DFT results

We ran HSE06 hybrid DFT on Ti₃PbBa₄O₁₂ in Im3̄m, #229 and found that its computed band gap with SOC is 2.95 eV.
We ran r²SCAN shifted to the HSE06 gap on orthorhombic calcium hafnate and found that its energy at which direct absorption first reaches 1 per micrometre is 6.28 eV, its computed absorption onset energy minus bandgap is 0.13 eV, its energy at which direct absorption first reaches 10 per micrometre is 6.56 eV, its absorption coefficient at 589 nm from direct transitions is 0.00 per μm and its ideal solar cell efficiency η (thickness L = 0.5 μm, direct absorption) is 0.0 %.
When Rb2Ba2IrO6 in C2/m is calculated with r²SCAN shifted to the HSE06 gap, the RI (long-wavelength limit) is 2.03, the high-frequency dielectric constant is 4.13, the n(589 nm) is 2.28, the long-wavelength birefringence is 0.128, the birefringence at 589 nm is 0.253 and the energy at which direct absorption first reaches 1 per micrometre is 2.33 eV.
When Zn₂Cu₂MgLa in P3̄m1, #164 is calculated with r2SCAN meta-GGA, the color coordinate L* is 79, the colour parameter a* is 5, the CIE 1976 b* coordinate is 2 and the chroma (C*ab) is 5.
We ran r2SCAN meta-GGA on AgCuPd₃ in P1̄, #2 and found that its orbital-resolved DOS at EF for Pd 4d (eV⁻¹ per Pd atom) is 1.18, its orbital-resolved DOS at EF for Cu 3d (eV⁻¹ per Cu atom) is 0.30 and its orbital-resolved DOS at EF for Ag 4d (eV⁻¹ per Ag atom) is 0.11.
We ran r2SCAN meta-GGA on cesium superoxide in C2/m, #12 and found that its average Bader volume of Cs is 36.0 Å³ and its average Bader volume of O is 17.1 Å³.
When 193Ir Mössbauer spectroscopy of Cu₃IrCa₂Ge₄ in P4̄m2, #115 is calculated with r2SCAN meta-GGA, the Ir isomer shift relative to Ir metal is 0.15 mm/s.
When Rh₃CoY₄ in P4/mmm, #123 is calculated with r²SCAN + spin-orbit coupling, the cobalt orbital moment m_orb for S ∥ c is 0.051 μ_B and the orbital moment per Co atom (M ∥ a) is 0.054 μ_B.
We ran r2SCAN meta-GGA on W₆NbTa₅ in Immm, #71 and found that its reflectance at a wavelength of 450 nm is 49 %, its reflectance at a wavelength of 550 nm is 48 %, its reflectance at a wavelength of 633 nm is 54 % and its reflectance at a wavelength of 650 nm is 57 %.
When Ga₂MgSc₃ in P3̄m1, #164 is calculated with r2SCAN meta-GGA, the bulk elastic modulus is 72 GPa.
When Pt₃RhBa₂As₄ in P4̄m2, #115 is calculated with r2SCAN meta-GGA, the real part of the dielectric constant at a wavelength of 633 nm is -3.4 and the imaginary part of the dielectric constant at a wavelength of 633 nm is 10.
When CaNa₂Ge₆O₁₄ in C2, #5 is calculated with r2SCAN meta-GGA, the formation energy per atom is -2.0 eV/atom.
When Ni₉Si₂Sb in P4/mmm, #123 is calculated with r2SCAN meta-GGA, the electronic density of states N(EF) with SO coupling is 0.33 per eV per atom.
When Bi₄Pd₃RhBa₂ in P4̄m2, #115 is calculated with r²SCAN+rVV10, the average Bader volume of Ba is 26.9 Å³, the average Bader volume of Rh is 23.2 Å³, the average Bader volume of Pd is 23.2 Å³ and the average Bader volume of Bi is 27.8 Å³.
When PuNa₃I₆ in C2, #5 is calculated with r²SCAN+rVV10, the formation energy per atom is -1.4 eV/atom.
When C10H8CuN2O6V2 in P-1 is calculated with r²SCAN+rVV10, the spontaneous magnetization is 0.039 T.
When copper(II) fluoride in Pnma, #62 is calculated with r²SCAN+U, the average Bader volume of Cu is 9.0 Å³ and the average Bader volume of F is 13.1 Å³.
We ran r2SCAN meta-GGA on AlZn₂Pt in Pmmn, #59 and found that its average volume per atom is 14 Å³ per atom.
We ran r2SCAN meta-GGA on GaRh₂LaP in P4/nmm, #129 and found that its La 5d electron count per atom (filled states) is 2.1, its barycentre of the filled part of the La 5d band referenced to the Fermi energy is -2.94 eV, its La 4f electron count per atom (filled states) is 0.2, its barycentre of the filled part of the La 4f band referenced to the Fermi energy is -2.08 eV, its Rh 4d electron count per atom (filled states) is 8.3 and its barycentre of the filled part of the Rh 4d band referenced to the Fermi energy is -2.96 eV.
When tin sesquioxide in C2/m, #12 is calculated with r²SCAN+rVV10, the Pugh's ratio B/G is 1.30, the longitudinal wave velocity is 3.60 km/s, the sound velocity vT (shear mode) is 2.22 km/s, the Debye sound velocity vD is 2.45 km/s, the ΘD is 292 K and the κ_min is 0.72 W/m-K.
We ran r²SCAN shifted to the HSE06 gap on Be₃ZnSe₄ in P4̄3m, #215 and found that its energy at which direct absorption first reaches 10 per micrometre is 4.88 eV, its absorption coefficient at 589 nm from direct transitions is 0.00 per μm and its ideal solar cell efficiency η (thickness L = 0.5 μm, direct absorption) is 0.2 %.
We ran r²SCAN+rVV10 on C₁₅H₁₇N₃O₄ in P1̄, #2 and found that its electron density-of-states effective mass is 9.4 m_0, its NC (300 K) is 7.3e+20 cm^-3, its energy offset of the second conduction band from the first is 0.00 eV, its mh* is 9.4 m_0, its density of states effective mass of holes is 7.2 m_0 and its VB effective density of states at 300 K is 4.8e+20 cm^-3.
When In₆AuPd₅ in Cmmm, #65 is calculated with r2SCAN meta-GGA, the In 5p electron count per atom (filled states) is 2.1 and the barycentre of the filled part of the In 5p band referenced to the Fermi energy is -4.01 eV.
When LaPdIn6 in P4/mmm is calculated with r2SCAN meta-GGA, the Drude plasma frequency is 4.35 eV, the root mean square (RMS) electron velocity on the Fermi surface is 7.64 ×10⁵ m/s, the figure of merit ρ0λ is 21.4 ×10⁻¹⁶ Ω m², the plasma frequency along the direction where it is lowest is 3.36 eV, the highest plasma frequency ωp in any direction is 4.77 eV and the best-axis ρλ is 18.4 ×10⁻¹⁶ Ω m².
When Pd₂SrAs₂ in I4/mmm, #139 is calculated with r2SCAN meta-GGA, the rigidity modulus is 37.6 GPa, the Young's modulus is 99.0 GPa, the Poisson's ratio is 0.32, the crystal density is 7.52 g/cm³, the K is 90.0 GPa and the universal anisotropic index is 0.45.
When Ni4Cu9Al11 in Cmmm is calculated with r2SCAN meta-GGA, the unscreened intraband plasma energy is 4.49 eV, the minimum unscreened plasma energy over polarizations is 3.89 eV, the first (lowest) plasmon energy is 17.11 eV, the −Re(ε)/Im(ε) at a wavelength of 633 nm is 0.17, the opaque-surface solar absorptance α_sol is 34 % and the daylight transmission at 10 nm thickness is 14 %.
When AuLa₅ in P4/mmm, #123 is calculated with r2SCAN meta-GGA, the dNN(La–Au) is 3.25 Å and the La–La nearest-neighbor distance is 3.61 Å.
We ran r²SCAN+rVV10 on C₁₀H₈N₄O₃S in P2₁, #4 and found that its C 2p electron count per atom (filled states) is 2.7, its barycentre of the filled part of the C 2p band referenced to the valence band edge Ev is -4.91 eV, its H 1s electron count per atom (filled states) is 0.7, its barycentre of the filled part of the H 1s band referenced to the valence band edge Ev is -5.64 eV, its O 2p electron count per atom (filled states) is 4.8 and its barycentre of the filled part of the O 2p band referenced to the valence band edge Ev is -3.04 eV.
When Cu₃LiRb₄F₁₂ in I4/mmm, #139 is calculated with HSE06 hybrid DFT, the computed bandgap is 1.6 eV.
When RbTaP₂O₈ in C2/m, #12 is calculated with r2SCAN meta-GGA, the elastic stiffness constant C44 is 13.7 GPa, the elastic stiffness constant C55 is 15.7 GPa, the elastic stiffness constant C66 is 25.1 GPa, the elastic stiffness constant C15 is -8.4 GPa, the elastic stiffness constant C25 is -3.6 GPa and the elastic stiffness constant C35 is -4.1 GPa.
We ran r²SCAN+U on NpNiCeO₆ in P3̄1c, #163 and found that its average volume per atom is 13 Å³ per atom.
When AlGaAuCa in Amm2, #38 is calculated with r2SCAN meta-GGA, the Al 3p electron count per atom (filled states) is 2.5 and the barycentre of the filled part of the Al 3p band referenced to the Fermi energy is -3.07 eV.